| formula | space group | case | method | volume [Å3/atom] |
|---|---|---|---|---|
| ordered In0.75Ga0.25Te0.5Se0.5 | #156 | under uniaxial strain of -0.8% in the [11-20] direction | PBE+D3(BJ) | 31.0 |
| Bi2FeGaO6 | #146 | - | DFT (PBEsol) | 12.2 |